Calculated properties

We ran r2SCAN on a Ga atom (bonded to 4 O; 2.80 Å from the defect) at an O vacancy (charge 0; the missing O was bonded to 3 Ga; nearest metals Ga at 1.7 Å, Ga at 1.9 Å, Ga at 2.4 Å, Ga at 2.8 Å and Zn at 3.3 Å) in amorphous InGaZnO4 (cooled at 3 K/ps) (remark: not checked against measurements; a learned potential made the glass; with the core hole its sign may differ) and found that its initial-state Ga 1s binding-energy shift (relative to its element's mean in the defect-free film) is -0.03 eV and its initial-state Ga 1s binding-energy shift (relative to the same atom without the defect) is 0.01 eV.
When a Ga atom (bonded to 4 O; 3.99 Å from the defect) at interstitial H (charge +1; as a hydroxyl; nearest metals Ga at 2.3 Å, Ga at 2.3 Å, Ga at 2.8 Å, Ga at 2.8 Å and Ga at 3.2 Å) in amorphous Ga2O3 is calculated with r2SCAN (remark: not checked against measurements; a learned potential made the glass; without the cell's charged background, about 0.2 eV higher per unit of positive charge; with the core hole its sign may differ), the initial-state Ga 1s binding-energy shift (relative to its element's mean in the defect-free film) is 0.64 eV and the initial-state Ga 1s binding-energy shift (relative to the same atom without the defect) is 0.13 eV.